Within r2SCAN+rVV10 with HSE06 band edges, a Fe-for-Ge substitution (Fe_Ge) in α-GeTe (remark: this method missed its lab check on levels) is found to have a zero phonon line (hole capture at charge -1) of 0.49 eV, a relaxation energy (hole capture at charge -1) of 0.05 eV and an emission width at 300 K (hole capture at charge -1) of 0.12 eV.

Within r2SCAN with HSE06 band edges, a Pb-for-Al substitution (Pb_Al) in AlN (remark: this method missed its lab check on levels) is found to have a zero phonon line (hole capture at charge 0) of 3.41 eV, a relaxation energy (hole capture at charge 0) of 0.88 eV, a mean phonon energy (hole capture at charge 0) of 72 meV, a lower bound on the Huang Rhys factor (hole capture at charge 0) of 12.3, a classical barrier to nonradiative capture (hole capture at charge 0) of 1.83 eV and an emission width at 300 K (hole capture at charge 0) of 0.63 eV.

Within DD-RSH-CAM, a Ru interstitial (Ruᵢ) in monoclinic ZrO₂ (P2₁/c, No. 14) (remark: a lower state may be missing; this method missed its lab check on levels) is found to have a zero phonon line (hole capture at charge +1) of 3.59 eV, a relaxation energy (hole capture at charge +1) of 1.82 eV, a mean phonon energy (hole capture at charge +1) of 41 meV, a classical barrier to nonradiative capture (hole capture at charge +1) of 0.43 eV, an emission peak if radiative (hole capture at charge +1) of 1.77 eV and an emission width at 300 K (hole capture at charge +1) of 0.79 eV.

Within HSE06 hybrid DFT, a Mg interstitial (Mgᵢ) in Si₂CN₄ (Aea2, No. 41) (remark: a lower state may be missing; the carriers may be the host's own; a charge may not be stable; this method missed its lab check on levels) is found to have a zero phonon line (hole capture at charge +1) of 3.17 eV, a relaxation energy (hole capture at charge +1) of 2.22 eV, a mean phonon energy (hole capture at charge +1) of 104 meV, a lower bound on the Huang Rhys factor (hole capture at charge +1) of 21.2 and a classical barrier to nonradiative capture (hole capture at charge +1) of 0.10 eV.

Within r2SCAN with HSE06 band edges, a Pb-for-In substitution (Pb_In) in ordered In₀.₁₂₅Al₀.₈₇₅N (Cm, No. 8) (chemically ordered alloy) (remark: this method missed its lab check on levels) is found to have a zero phonon line (hole capture at charge 0) of 3.46 eV, a relaxation energy (hole capture at charge 0) of 0.86 eV, a mean phonon energy (hole capture at charge 0) of 71 meV, a lower bound on the Huang Rhys factor (hole capture at charge 0) of 12.1, a classical barrier to nonradiative capture (hole capture at charge 0) of 1.96 eV and an emission width at 300 K (hole capture at charge 0) of 0.62 eV.

An In-for-As substitution (In_As) in monoclinic As₂Se₃ (4e site, 3-fold Se coordination, ⟨d⟩ = 2.42 Å) was studied in r2SCAN+rVV10 with HSE06 band edges (remark: a lower state may be missing; a charge may not be stable), where its zero phonon line (hole capture at charge -1) equals 1.73 eV, its relaxation energy (hole capture at charge -1) equals 0.47 eV, its mean phonon energy (hole capture at charge -1) equals 13 meV, its lower bound on the Huang Rhys factor (hole capture at charge -1) equals 36.2, its classical barrier to nonradiative capture (hole capture at charge -1) equals 0.86 eV and its emission width at 300 K (hole capture at charge -1) equals 0.37 eV.

Ba on C's site in 4H-SiC (P63mc) (on the 2b site with 4 Si neighbours at a mean 1.88 Å) was studied in HSE06 hybrid DFT (remark: a charge may not be stable), where its zero phonon line (hole capture at charge +1) equals 1.85 eV, its relaxation energy (hole capture at charge +1) equals 0.18 eV, its mean phonon energy (hole capture at charge +1) equals 87 meV, its lower bound on the Huang Rhys factor (hole capture at charge +1) equals 2.1, its classical barrier to nonradiative capture (hole capture at charge +1) equals 3.90 eV and its emission peak if radiative (hole capture at charge +1) equals 1.67 eV.

Ni on B's site in zinc-blende BP (F-43m) was studied in r2SCAN with HSE06 band edges (remark: this method missed its lab check on levels), where its zero phonon line (hole capture at charge -1) equals 1.33 eV, its relaxation energy (hole capture at charge -1) equals 0.14 eV, its mean phonon energy (hole capture at charge -1) equals 58 meV, its lower bound on the Huang Rhys factor (hole capture at charge -1) equals 2.5, its classical barrier to nonradiative capture (hole capture at charge -1) equals 2.43 eV and its emission width at 300 K (hole capture at charge -1) equals 0.24 eV.

Within r2SCAN with HSE06 band edges, a Ga-for-Al substitution (Ga_Al) in Al₇BN₈ (Cm, No. 8) (ordered alloy, Wyckoff position 4b, coordinated by 4 N at an average distance of 1.90 Å) (remark: a charge may not be stable) is found to have a zero phonon line (electron capture at charge +1) of 4.36 eV, a relaxation energy (electron capture at charge +1) of 1.06 eV, a mean phonon energy (electron capture at charge +1) of 63 meV, a lower bound on the Huang Rhys factor (electron capture at charge +1) of 16.8, a classical barrier to nonradiative capture (electron capture at charge +1) of 2.58 eV and an emission width at 300 K (electron capture at charge +1) of 0.66 eV.

A Pd interstitial (Pdᵢ) in β-Si₃N₄ was studied in DD-RSH-CAM (remark: a lower state may be missing; this method missed its lab check on levels), where its zero phonon line (electron capture at charge +1) equals 4.26 eV, its relaxation energy (electron capture at charge +1) equals 1.01 eV, its mean phonon energy (electron capture at charge +1) equals 70 meV, its classical barrier to nonradiative capture (electron capture at charge +1) equals 2.63 eV, its emission peak if radiative (electron capture at charge +1) equals 3.25 eV and its emission width at 300 K (electron capture at charge +1) equals 0.67 eV.

A Pb-for-B substitution (Pb_B) in h-BN (P6₃/mmc, No. 194) was studied in DD-RSH-CAM (remark: this method missed its lab check on levels), where its zero phonon line (electron capture at charge 0) equals 3.72 eV, its relaxation energy (electron capture at charge 0) equals 0.56 eV, its mean phonon energy (electron capture at charge 0) equals 111 meV, its classical barrier to nonradiative capture (electron capture at charge 0) equals 4.44 eV, its emission peak if radiative (electron capture at charge 0) equals 3.16 eV and its emission width at 300 K (electron capture at charge 0) equals 0.59 eV.

Within HSE06 hybrid DFT, substitutional Ce (Ce_C) in cubic diamond (C) (remark: not converged with the cell's size; not checked against measurements) is found to have a zero phonon line (electron capture at charge +1) of 3.95 eV, a relaxation energy (electron capture at charge +1) of 0.48 eV, a mean phonon energy (electron capture at charge +1) of 65 meV, a lower bound on the Huang Rhys factor (electron capture at charge +1) of 7.4, a classical barrier to nonradiative capture (electron capture at charge +1) of 6.34 eV and an emission peak if radiative (electron capture at charge +1) of 3.47 eV.

A Ru interstitial (Ruᵢ) in tetragonal SnO was studied in HSE06 hybrid DFT (remark: an unsure finite-size correction; a lower state may be missing; a charge may not be stable; this method missed its lab check on levels), where its zero phonon line (electron capture at charge +2) equals 0.19 eV, its relaxation energy (electron capture at charge +2) equals 0.56 eV, its mean phonon energy (electron capture at charge +2) equals 22 meV and its classical barrier to nonradiative capture (electron capture at charge +2) equals 0.06 eV.

Within DD-RSH-CAM, Cu on Li's site in ferroelectric LiTaO3 (R3c) (remark: this method missed its lab check on levels) is found to have a zero phonon line (hole capture at charge 0) of 4.83 eV, a relaxation energy (hole capture at charge 0) of 1.41 eV, a mean phonon energy (hole capture at charge 0) of 55 meV, a lower bound on the Huang Rhys factor (hole capture at charge 0) of 25.9, a classical barrier to nonradiative capture (hole capture at charge 0) of 2.07 eV and an emission peak if radiative (hole capture at charge 0) of 3.42 eV.

An Ir-for-Ti substitution (Ir_Ti) in anatase TiO₂ (I4₁/amd, No. 141) was studied in HSE06 hybrid DFT, where its zero phonon line (electron capture at charge +2) equals 2.02 eV, its relaxation energy (electron capture at charge +2) equals 0.74 eV, its mean phonon energy (electron capture at charge +2) equals 84 meV, its lower bound on the Huang Rhys factor (electron capture at charge +2) equals 8.8, its classical barrier to nonradiative capture (electron capture at charge +2) equals 0.55 eV and its emission peak if radiative (electron capture at charge +2) equals 1.28 eV.

A Gd-for-Al substitution (Gd_Al) in corundum (Al₂O₃) was studied in HSE06 hybrid DFT (remark: a charge may not be stable), where its zero phonon line (electron capture at charge +1) equals 7.63 eV, its relaxation energy (electron capture at charge +1) equals 1.62 eV, its mean phonon energy (electron capture at charge +1) equals 83 meV, its lower bound on the Huang Rhys factor (electron capture at charge +1) equals 19.4, its classical barrier to nonradiative capture (electron capture at charge +1) equals 5.59 eV and its emission peak if radiative (electron capture at charge +1) equals 6.02 eV.